First-principles data

compound	space group	system	functional	result
rhombohedral CoCu2Al	R-3m	-	GGA-PBE	formation energy 0.1 eV per atom
MgFeSiO4	Pnma	-	PBE+U	volume 11 Å³ per atom
Ba2SrTi3O9	Cmm2	-1.2% biaxial strain in the (010) plane	GGA-PBEsol	volume 12 Å³ per atom
rhombohedral BaSrAsI	R3m	-	HSE06@PBE	theoretical band gap 2.0 eV